{"compound": "BeS₂Zn", "space_group": "P3m1, No. 156", "system": "-3% axial strain in the [11̄00] direction", "method": "MACE-MPA-0 (machine-learned potential)", "total energy per atom referenced to zero strain [meV per atom]": 5.080, "tension-positive uniaxial stress [GPa]": -3.123}